First-principles data

## B2 Ca1 Co1 Fe1 (space group I-4m2, tetragonal)
r²SCAN results
mean Bader charge on calcium atoms: 1.42 e
mean Bader charge on iron atoms: 0.04 e
mean Bader charge on cobalt atoms: -0.18 e
mean Bader charge on boron atoms: -0.64 e

## caesium peroxide (Cs₂O₂) (space group Immm, orthorhombic)
r²SCAN+rVV10 shifted to the HSE06 gap results
energy at which direct absorption first reaches 1 per micrometre: 3.69 eV
calculated absorption onset energy minus bandgap: 0.46 eV
energy at which direct absorption first reaches 10 per micrometre: 4.38 eV
direct optical absorption coefficient α at λ = 589 nm: 0.00 per μm
theoretical maximum power conversion efficiency of a 0.5 μm thick solar cell from direct absorption: 1.2 %

## Fe1 Rh1 Zr2 (space group P4/mmm, tetragonal)
r²SCAN results
ε2^inter(0.5 eV): 51
ε2^inter(0.75 eV): 38
ε2^inter(1 eV): 34
ε2^inter(1.25 eV): 32
ε2^inter(1.5 eV): 32
ε2^inter(2 eV): 22

## Ga1 In1 Mg1 (space group Amm2, orthorhombic)
r²SCAN results
DOS at the Fermi level: 0.37 per eV per atom

## In1 O6 Te1 Zn2 (space group C2/c, monoclinic)
r²SCAN results
Vzz at the Zn nucleus: -2.82 ×10²¹ V/m²
asymmetry parameter η of the Zn EFG tensor: 0.51
Zn quadrupolar coupling constant CQ (absolute value): 8.31 MHz
highest Zn NQR frequency: 2.38 MHz
Vzz at the In nucleus: 7.88 ×10²¹ V/m²
asymmetry parameter η of the In EFG tensor: 0.04

## YNi2Sn2 (space group I4/mmm)
r²SCAN results
R(450 nm): 39 %
R(550 nm): 41 %
R(633 nm): 35 %
R(650 nm): 35 %

## Ba2ZnSbSe5 (space group Cmc21)
r²SCAN+rVV10 results
E_f: -1.31 eV per atom

## Al1 Ca2 In1 (space group P4/mmm, tetragonal)
r²SCAN results
real relative permittivity (n² − k²) at 633 nm: -8.3
ε2 at 633 nm: 15